BaO6PdS2 (space group C2/c), on the lattice of BaPdSe2O6
functional: WC
calculated E_gap: 0.96 eV

CoNi3 (space group R-3m), +2.4% biaxial strain in the (0001) plane
functional: DFT-PBEsol
frequency of the lowest Γ-point optical mode (negative values denote imaginary frequencies): 112.2 cm⁻¹